* Ba3WV2O9 in P63/mmc: PBE+U magnetic moment 0.0 μB/atom
* NiPS3 (nickel phosphorus trisulfide) in C2/m, under biaxial strain of +3% in the (001) plane, other dimensions fixed: PBE+D3(BJ) magnetic moment 0.0 μB/atom